Crystal  Space group  Theory  Remark  Energy of mixing ΔE_mix (reference states: Sr3SSe2 and Ca3SSe2, both in space group Immm) [meV per atom]
Sr2CaSSe2  C2/c  hybrid DFT (HSE06)  doubtful: it includes the strain energy of another functional's geometry  12.97
Ca2SrSSe2  Immm, no. 71  vdW-DF-cx  -  13.17